Computed values

r2SCAN+rVV10 gives a PtAl(100)/hexagonal La(0001) stack a separation work of 2.66 J m-2, a closest atomic contact across the interface of 2.85 Å and a contact potential difference Φ(PtAl) − Φ(La) of 1.16 eV. r2SCAN+rVV10 gives a RbYS2(11-20)/SrGeO3(11-1) stack a separation work of 0.78 J m-2, a closest atomic contact across the interface of 2.18 Å and an interface dipole potential step ΔV of -0.49 eV. r2SCAN+rVV10 gives TiN(001) bonded to Mo-terminated CuAl2-type Mo2B(001) an ideal work of separation (W_sep) of 3.14 J m-2, a work of adhesion (lesser of the work of separation and twice the metal surface energy) of 3.14 J m-2 and an interlayer distance at the interface of 2.05 Å. r2SCAN+rVV10 gives a Pd3B(001)/InAs(110) stack (remark: this method failed a lab check: work of separation) a separation work of 1.70 J m-2.